{"compound": "an isolated pair of neutral Li and I atoms", "system": "lowest electronic state found, head-on collision, by centre-of-mass energy", "method": "scalar-relativistic PBE0", "remark": "not checked against measurements", "r_min(E = 1 eV) [Å]": 1.631, "r_min(E = 3 eV) [Å]": 1.542, "r_min(E = 10 eV) [Å]": 1.344, "r_min(E = 30 eV) [Å]": 1.069, "r_min(E = 100 eV) [Å]": 0.772, "r_min(E = 300 eV) [Å]": 0.547}
{"compound": "an isolated pair of neutral Pd and Hf atoms", "system": "lowest electronic state found, head-on collision, by centre-of-mass energy", "method": "scalar-relativistic CCSD(T)", "remark": "not checked against measurements", "r_min(E = 300 eV) [Å]": 0.942, "r_min(E = 1000 eV) [Å]": 0.717, "r_min(E = 3000 eV) [Å]": 0.529}
{"compound": "Li–Xe pair (neutral atoms, isolated)", "system": "lowest-energy state found, zero impact parameter, as a function of c.m. collision energy", "method": "scalar-relativistic Hartree-Fock", "remark": "not checked against measurements", "r_min(E = 1000 eV) [Å]": 0.3432, "r_min(E = 3000 eV) [Å]": 0.2081}
{"compound": "Ga–Lu pair (neutral atoms, isolated)", "system": "lowest-energy state found, zero impact parameter, as a function of c.m. collision energy", "method": "scalar-relativistic ωB97M-V", "remark": "not checked against measurements", "r_min(E = 1 eV) [Å]": 2.086, "r_min(E = 3 eV) [Å]": 1.940, "r_min(E = 10 eV) [Å]": 1.677, "r_min(E = 30 eV) [Å]": 1.397, "r_min(E = 100 eV) [Å]": 1.113, "r_min(E = 300 eV) [Å]": 0.875}
{"compound": "an isolated pair of neutral Se and Bi atoms", "system": "lowest electronic state found, head-on collision, by centre-of-mass energy", "method": "scalar-relativistic r²SCAN", "remark": "not checked against measurements; lacks spin-orbit coupling, which matters here", "r_min(E = 1 eV) [Å]": 1.947, "r_min(E = 3 eV) [Å]": 1.873, "r_min(E = 10 eV) [Å]": 1.713, "r_min(E = 30 eV) [Å]": 1.494, "r_min(E = 100 eV) [Å]": 1.210}
{"compound": "Li–Bi pair (neutral atoms, isolated)", "system": "lowest-energy state found, zero impact parameter, as a function of c.m. collision energy", "method": "scalar-relativistic LDA", "remark": "not checked against measurements", "r_min(E = 300 eV) [Å]": 0.571, "r_min(E = 1000 eV) [Å]": 0.3691, "r_min(E = 3000 eV) [Å]": 0.2299}
{"compound": "an isolated pair of neutral Ne and Lu atoms", "system": "lowest electronic state found, head-on collision, by centre-of-mass energy", "method": "scalar-relativistic ωB97M-V", "remark": "not checked against measurements", "r_min(E = 1000 eV) [Å]": 0.505, "r_min(E = 3000 eV) [Å]": 0.3464}
{"compound": "Ne–Ru pair (neutral atoms, isolated)", "system": "lowest-energy state found, zero impact parameter, as a function of c.m. collision energy", "method": "scalar-relativistic LDA", "remark": "not checked against measurements", "r_min(E = 1000 eV) [Å]": 0.4779, "r_min(E = 3000 eV) [Å]": 0.3129}
{"compound": "B–Si pair (neutral atoms, isolated)", "system": "lowest-energy state found, zero impact parameter, as a function of c.m. collision energy", "method": "scalar-relativistic PBE0", "remark": "not checked against measurements", "r_min(E = 1000 eV) [Å]": 0.2682, "r_min(E = 3000 eV) [Å]": 0.1447}
{"compound": "an isolated pair of neutral Cl and Tc atoms", "system": "lowest electronic state found, head-on collision, by centre-of-mass energy", "method": "scalar-relativistic MP2", "remark": "not checked against measurements", "r_min(E = 1 eV) [Å]": 1.693, "r_min(E = 3 eV) [Å]": 1.630, "r_min(E = 10 eV) [Å]": 1.485, "r_min(E = 30 eV) [Å]": 1.273, "r_min(E = 100 eV) [Å]": 1.019, "r_min(E = 300 eV) [Å]": 0.795}
{"compound": "free pair of neutral gallium atoms", "system": "lowest-energy state found, zero impact parameter, as a function of c.m. collision energy", "method": "scalar-relativistic r²SCAN", "remark": "not checked against measurements", "r_min(E = 1 eV) [Å]": 1.816, "r_min(E = 3 eV) [Å]": 1.697, "r_min(E = 10 eV) [Å]": 1.490, "r_min(E = 30 eV) [Å]": 1.256, "r_min(E = 100 eV) [Å]": 1.004, "r_min(E = 300 eV) [Å]": 0.794}
{"compound": "Ti–W pair (neutral atoms, isolated)", "system": "lowest-energy state found, zero impact parameter, as a function of c.m. collision energy", "method": "scalar-relativistic Hartree-Fock", "remark": "not checked against measurements", "r_min(E = 300 eV) [Å]": 0.842, "r_min(E = 1000 eV) [Å]": 0.622, "r_min(E = 3000 eV) [Å]": 0.4452}